## Hf3Zr2N5 (hafnium zirconium nitride) (space group I4/mmm), applied [100]–[001] shear of +4.5%
DFT (PBEsol) results
density of states within about 0.2 eV of the Fermi level: 0.303 states/eV per atom
energy relative to the unstrained cell: 9.034 meV/atom
shear stress: 5.742 GPa

## CoNi6Al (space group P4/mmm)
revTPSS results
density of states within about 0.2 eV of the Fermi level: 0.982 states/eV per atom
spin polarisation near the Fermi level: -59.36 %
largest spin moment on one atom: 1.831 μB

## VCuNi intermetallic (space group Imm2)
RPBE results
density of states within about 0.2 eV of the Fermi level: 0.729 states/eV per atom
mean Fermi velocity: 3.309 10⁵ m/s

## TiCrN2 (titanium chromium nitride) (space group P4/mmm), +2.4% isotropic strain within the (110) plane
r2SCAN+rVV10 results
density of states within about 0.2 eV of the Fermi level: 0.306 states/eV per atom
mean Fermi velocity: 6.002 10⁵ m/s
spin polarisation near the Fermi level: -17.10 %
largest spin moment on one atom: 2.659 μB

## TiNbC2 (titanium niobium carbide) (space group P4/mmm), under an applied pressure of 1.5 GPa
DFT (PBE) results
density of states within about 0.2 eV of the Fermi level: 0.324 states/eV per atom
mean Fermi velocity: 6.225 10⁵ m/s

## CoAl4 intermetallic (space group R-3m)
LAK results
density of states within about 0.2 eV of the Fermi level: 0.365 states/eV per atom
spin polarisation near the Fermi level: -19.97 %
largest spin moment on one atom: 1.366 μB

## KCuInS3 (potassium copper indium sulfide) (space group Imm2)
TPSS results
density of states within about 0.2 eV of the Fermi level: 0.331 states/eV per atom

## CuBi intermetallic (space group P63/mmc), [1-100] axis strained by +3.6%, remaining dimensions unchanged
DFT (PBE) results
density of states within about 0.2 eV of the Fermi level: 0.438 states/eV per atom
mean Fermi velocity: 8.095 10⁵ m/s
energy relative to the unstrained cell: 8.206 meV/atom
uniaxial stress, positive in tension: 3.307 GPa

## Ti3Nb2N5 (titanium niobium nitride) (space group R-3m)
DFT (PBE) results
density of states within about 0.2 eV of the Fermi level: 0.406 states/eV per atom

## Cd4SSeTe2 (space group Pm)
DFT (r2SCAN) results
density of states within about 0.2 eV of the Fermi level: 0.136 states/eV per atom

## NbP (space group F-43m)
DFT (PBE) results
density of states within about 0.2 eV of the Fermi level: 1.115 states/eV per atom
mean Fermi velocity: 2.853 10⁵ m/s
energy relative to the I41md structure: 957.8 meV/atom

## ZrMoS4 (space group P-6m2)
DFT (PBE) results
remark: doubtful
density of states within about 0.2 eV of the Fermi level: 0.158 states/eV per atom

## Zr3Ga2 intermetallic (space group P4/mbm), applied [100]–[001] shear of +1.5%
DFT (PBE) results
density of states within about 0.2 eV of the Fermi level: 1.106 states/eV per atom

## AgAl intermetallic (space group Cmmm), under an applied pressure of 10 GPa
DFT (r2SCAN) results
density of states within about 0.2 eV of the Fermi level: 0.232 states/eV per atom
mean Fermi velocity: 10.44 10⁵ m/s

## Ru2Co3Au3 (space group P4mm)
DFT (PBEsol) results
density of states within about 0.2 eV of the Fermi level: 1.187 states/eV per atom
spin polarisation near the Fermi level: -30.02 %
largest spin moment on one atom: 1.745 μB

## Au2Ta2P3Cl3 (space group Amm2), constrained to the Ag2Ta2P3Cl3 lattice
WC results
density of states within about 0.2 eV of the Fermi level: 0.476 states/eV per atom

## copper (Cu)
DFT (r2SCAN) results
density of states within about 0.2 eV of the Fermi level: 0.283 states/eV per atom
mean Fermi velocity: 11.53 10⁵ m/s
shear modulus (Hill average): 56.96 GPa
Young's modulus (Hill average): 152.9 GPa
elastic constant C11: 199.7 GPa
elastic constant C12: 142.6 GPa
measured: shear modulus 48.3 GPa (293 K, 99.9% purity), Young's modulus 130 GPa (fcc, 298 K), C11 168.4 GPa (single crystal, 300 K, adiabatic), C12 121 GPa (single crystal, 300 K)

## TiVO4 (titanium vanadium oxide) (space group Cmmm)
DFT (PBE) results
density of states within about 0.2 eV of the Fermi level: 0.488 states/eV per atom
spin polarisation near the Fermi level: 99.63 %
largest spin moment on one atom: 0.953 μB

## NbMo3 intermetallic (space group P2/m)
DFT-LDA results
density of states within about 0.2 eV of the Fermi level: 0.502 states/eV per atom
mean Fermi velocity: 7.324 10⁵ m/s

## Hg2Sb2Te5 (space group P-3m1)
LDA (VWN) results
remark: doubtful
density of states within about 0.2 eV of the Fermi level: 0.255 states/eV per atom

## MoSi4C5 (space group P3m1), +2.4% uniaxial deformation along [11-20]
GFN1-xTB (tight binding) results
density of states within about 0.2 eV of the Fermi level: 0.300 states/eV per atom
energy relative to the unstrained cell: 5.588 meV/atom
uniaxial stress, positive in tension: 6.497 GPa

## In3CuSn2 intermetallic (space group Immm), constrained to the Ag3CuSn2 lattice
DFT (PBE) results
density of states within about 0.2 eV of the Fermi level: 0.409 states/eV per atom

## titanium diselenide (TiSe2), 2D sheet
PW91 results
density of states within about 0.2 eV of the Fermi level: 0.304 states/eV per atom

## TaOS (space group Cmmm)
DFT (PBE) results
density of states within about 0.2 eV of the Fermi level: 0.502 states/eV per atom
shear modulus (Hill average): 82.29 GPa
Young's modulus (Hill average): 212.5 GPa

## NbWSi4 (niobium tungsten silicide) (space group Amm2)
DFT (PBE) results
density of states within about 0.2 eV of the Fermi level: 0.606 states/eV per atom

## LiHg3 intermetallic (space group P63/mmc), +1.2% isotropic strain within the (0001) plane
DFT (PBEsol) results
density of states within about 0.2 eV of the Fermi level: 0.301 states/eV per atom
mean in-plane stress, positive in tension: 0.486 GPa

## CsCl-type LiHg (space group Pm-3m), -0.75% uniaxial deformation along [110]
DFT (PBE) results
density of states within about 0.2 eV of the Fermi level: 0.298 states/eV per atom
mean Fermi velocity: 12.09 10⁵ m/s
energy relative to the unstrained cell: 0.148 meV/atom
uniaxial stress, positive in tension: -0.370 GPa

## molybdenum monoarsenide (MoAs) (space group I41md)
LDA (VWN) results
density of states within about 0.2 eV of the Fermi level: 0.709 states/eV per atom
mean Fermi velocity: 3.442 10⁵ m/s

## AlB3N2Sb2 (space group R3m)
BLYP results
density of states within about 0.2 eV of the Fermi level: 0.098 states/eV per atom

## TiMoCN (space group P3m1)
DFT-LDA results
density of states within about 0.2 eV of the Fermi level: 0.360 states/eV per atom

## Cd3In intermetallic (space group Pm-3m)
DFT-LDA results
density of states within about 0.2 eV of the Fermi level: 0.312 states/eV per atom
mean Fermi velocity: 14.95 10⁵ m/s

## Si3C2Sn (space group P3m1), under an applied pressure of 4 GPa
r2SCAN+rVV10 results
remark: doubtful: the k-mesh, or the interpolation on it, may be too coarse
density of states within about 0.2 eV of the Fermi level: 0.263 states/eV per atom